At the TASK on r2SCAN geometries level, SiGe (F-43m) with a substitutional cadmium concentration of 1.5×10²¹ cm⁻³ (6.25% of the germanium sublattice) (ordered alloy, neutral dopants in a periodic supercell, undoped r2SCAN lattice parameters, without SOC) (remark: not checked against measurements) shows a hole–dopant scattering potential (rms matrix element × cell volume) for states 0.80 Å⁻¹ apart and 0.36 eV from the band edge of 240 eV Å³.